Simulation summary

compound	symmetry	system	method	remark	substitution energy [eV]
indium aluminum oxide (InAlO₃)	R3c, no. 161	Ge_In, 1 in 8	GGA-PBEsol	-	1.56
Bi₂Sb₂SeTe₅	Cm, no. 8	As_Bi (site 1 of 2), 1 in 6	PET-OMAD-S+D3(BJ) (machine-learned potential)	-	0.59
Ge₂Si₃	C2/m, no. 12	P_Ge (next to 4 Ge), 1 in 12	PBE+rVV10L	doubtful: it includes the strain energy of another functional's geometry	0.38
lithium bromide (LiBr)	I4/mmm, no. 139	S_Br, under +2% of biaxial strain in the (001) plane, 1 in 16	MACE-MPA-0 (machine-learned potential)	-	2.09
indium aluminum carbide (InAl₃C₃)	P-6m2, no. 187	Pb_In, 1 in 4	rSCAN	doubtful: it includes the strain energy of another functional's geometry	0.68
NbWS₂Se₂	P-6m2, no. 187	Sb_S, 1 in 8	rev-vdW-DF2	doubtful: it includes the strain energy of another functional's geometry	2.68
Sn5Ge3Si2	Cm	Sb substituting for Sn (next to 4 Sn), 1 in 15	MACE-MPA-0 (machine-learned potential)	-	0.04
hexagonal GeSb₄Te₇	P-3m1, no. 164	Sn_Sb (site 2 of 2), 1 in 12	rev-vdW-DF2	-	-0.25
Nb3AlCN3	Pmm2	P substituting for C, 1 in 4	GGA-PBE	-	1.46
tungsten molybdenum sulfide (WMoS₄)	P-6m2, no. 187	In_Mo, 1 in 4	rev-vdW-DF2	-	5.56
lautite (CuAsS)	Pnma, no. 62	Te_S, 1 in 8	LDA	doubtful: it includes the strain energy of another functional's geometry	0.95
hafnium tin sulfide (HfSn₃S₈)	Cm, no. 8	Bi_Sn (site 3 of 3), 1 in 6	r2SCAN+D3(BJ)	doubtful	1.49
cesium rubidium tantalum oxide (Cs₂RbTaO₈)	I-42m, no. 121	N_O (7-fold site), 1 in 16	GGA-PBE	doubtful: it includes the strain energy of another functional's geometry	2.55
tin germanide (SnGe)	P6₃mc, no. 186	Sb_Ge, 1 in 18	LDA	doubtful: it includes the strain energy of another functional's geometry	0.44
WMoS₃Se	P3m1, no. 156	I_Se, 1 in 4	PET-OMat-S+D3(BJ) (machine-learned potential)	-	1.04
titanium tungsten carbide (Ti₃WC₂)	Ima2, no. 46	B_C (next to 4 Ti and 2 W), 1 in 8	r²SCAN	-	0.74
TiPBr	P3m1	Ge substituting for P, 1 in 9	rVV10	-	1.87
Ru-Cu-Al compound RuCuAl₁₂	Amm2, no. 38	Ga_Al (next to 9 Al and 2 Ru), 1 in 48	r2SCAN+D3(BJ)-ATM	doubtful: it includes the strain energy of another functional's geometry	0.27
lithium copper aluminum oxide (LiCu₃Al₄O₈)	C2, no. 5	Ge_Al (site 1 of 3), 1 in 8	GGA-PBEsol	-	4.92
niobium tungsten sulfide (NbW₃S₈)	P-6m2, no. 187	P_S (site 3 of 4), 1 in 24	SevenNet-l3i5 (machine-learned potential)	doubtful: it includes the strain energy of another functional's geometry	0.95
lithium tantalum niobium oxide (Li₂TaNbO₆)	R3, no. 146	Mo_Nb, 1 in 4	GGA-PBE	-	3.32
hafnium titanium nitride (Hf₃TiN₄)	Pm-3m, no. 221	O_N (next to 4 Hf and 2 Ti), 1 in 16	LAK	doubtful: it includes the strain energy of another functional's geometry	-1.40
SiGe	P-6m2, no. 187	Bi_Ge, under +0.8% of biaxial strain in the (0001) plane, 1 in 18	r²SCAN	-	1.58
GeSi₅C₅Sn	R3, no. 146	P_Si (site 2 of 3), 1 in 10	PBE+D3	doubtful: it includes the strain energy of another functional's geometry	0.99
Sr2NiTeO6	I4/m	Ca substituting for Sr, 1 in 6	GGA-PBEsol	not the ground state	0.16
GeSi₄C₅	P3m1, no. 156	Sb_Ge, 1 in 4	PBE+D3(BJ)	doubtful: it includes the strain energy of another functional's geometry	3.26
orthorhombic ZnSiN2	Pna21	Al substituting for Si, 1 in 8	PET-OMat-S (machine-learned potential)	-	0.93
fluorite-type CoSi₂	Fm-3m, no. 225	Bi_Si, 1 in 16	r2SCAN+SOC	-	3.52
Ge₃Si₃N₈	R-3m, no. 166	S_N (next to 3 Ge and 1 Si), 1 in 16	GGA-PBEsol	doubtful: it includes the strain energy of another functional's geometry	3.73
zirconium nitride (ZrN)	P6₃/mmc, no. 194	C_N, under +0.8% of biaxial strain in the (0001) plane, 1 in 18	vdW-DF-C09	doubtful: it includes the strain energy of another functional's geometry	2.70
hafnium titanium selenide (HfTiSe₄)	P-3m1, no. 164	S_Se (next to 3 Ti), 1 in 16	PBE+D3(BJ)	-	-0.37
Na₄PBr	R-3m, no. 166	Te_Br, 1 in 4	r²SCAN	doubtful: it includes the strain energy of another functional's geometry	0.78